Calculated properties

Crystal	Space group	Case	Functional	Remark	Result	observed
PbMgZn2Te4	P3m1	-	hybrid DFT (HSE06)	-	589 nm reflectivity 28.26 %; refractive index at 589 nm 3.263; Im(ñ) at 589 nm 0.144; refractive index at 193 nm 1.755; Im(ñ) at 193 nm 2.010	-
Ir7Hg	Fm-3m	ε_biax = -0.5% in the (111) plane	DFT (PBEsol)	-	589 nm reflectivity 76.24 %; refractive index at 589 nm 2.347; Im(ñ) at 589 nm 5.321; refractive index at 193 nm 1.193; Im(ñ) at 193 nm 1.833	-
MoSn2S2Se4	P3m1	P = 1.5 GPa	r2SCAN+rVV10	-	589 nm reflectivity 27.97 %; refractive index at 589 nm 3.143; Im(ñ) at 589 nm 0.537; refractive index at 193 nm 2.242; Im(ñ) at 193 nm 2.289	-
Hf4InC3	P63/mmc	-	DFT (PBEsol)	-	589 nm reflectivity 46.14 %; refractive index at 589 nm 3.247; refractive index at 193 nm 1.914; Im(ñ) at 193 nm 1.845	-
In3GaAs3Bi	Cm	-	DFT (r2SCAN)	-	589 nm reflectivity 38.48 %; refractive index at 589 nm 3.599; Im(ñ) at 589 nm 1.500; refractive index at 193 nm 1.030; Im(ñ) at 193 nm 2.284	-
Ti3RuRh2	P4/mmm	-	DFT (PBEsol)	-	589 nm reflectivity 50.18 %; refractive index at 193 nm 0.898; Im(ñ) at 193 nm 2.670	-
WMo2Si2C5	P3m1	-	DFT (r2SCAN)	-	589 nm reflectivity 41.43 %; refractive index at 589 nm 2.714; refractive index at 193 nm 1.915; Im(ñ) at 193 nm 1.692	-
YS2	P42/mnm	-	DFT (PBEsol)	-	589 nm reflectivity 4.384 %; refractive index at 589 nm 1.411; Im(ñ) at 589 nm 0.300; refractive index at 193 nm 2.153; Im(ñ) at 193 nm 1.195	-
Ca3RhO6	Fm-3m	-	DFT (r2SCAN)	-	589 nm reflectivity 12.06 %; refractive index at 589 nm 1.123; Im(ñ) at 589 nm 0.775; refractive index at 193 nm 2.126; Im(ñ) at 193 nm 1.058	-
graphite (C)	P63/mmc	+1.5% [1-100] uniaxial strain, lateral dimensions fixed	rVV10	-	589 nm reflectivity 27.73 %; refractive index at 589 nm 2.541; Im(ñ) at 589 nm 1.235; refractive index at 193 nm 0.985; Im(ñ) at 193 nm 0.355	unstrained C (graphite, P63/mmc): refractive index 2.52 (at 550 nm, ellipsometry)
Pb3SnSe3Te	Amm2	ε_biax = -3% in the (001) plane	DFT (r2SCAN)	-	589 nm reflectivity 57.65 %; refractive index at 589 nm 5.886; Im(ñ) at 589 nm 2.859; refractive index at 193 nm 0.942; Im(ñ) at 193 nm 1.446	-
AgAuS2	C2/m	+1.5% biaxial strain in the (010) plane	rev-vdW-DF2	-	589 nm reflectivity 44.83 %; refractive index at 589 nm 2.715; Im(ñ) at 589 nm 2.426; refractive index at 193 nm 1.511; Im(ñ) at 193 nm 1.866	-
YbFCl	P4/nmm	P = 3 GPa	Hartree-Fock	-	589 nm reflectivity 4.473 %; refractive index at 589 nm 1.536; Im(ñ) at 589 nm 0.000; refractive index at 193 nm 1.576; Im(ñ) at 193 nm 0.000	-
CaMgGe	P-62m	+2.4% uniaxial strain along [0001]	DFT (PBEsol)	-	589 nm reflectivity 60.63 %; refractive index at 589 nm 4.246; Im(ñ) at 589 nm 3.953; refractive index at 193 nm 0.761; Im(ñ) at 193 nm 1.790	-
SrRu2O6	P-31m	-	DFT (PBEsol)	-	589 nm reflectivity 7.940 %; refractive index at 589 nm 1.762; Im(ñ) at 589 nm 0.165; refractive index at 193 nm 2.371; Im(ñ) at 193 nm 1.360	-
CaRhO	P42/mmc	same cell size and shape as CaRhN	DFT (PBEsol)	doubtful	589 nm reflectivity 60.27 %; refractive index at 589 nm 1.932; Im(ñ) at 589 nm 3.295	-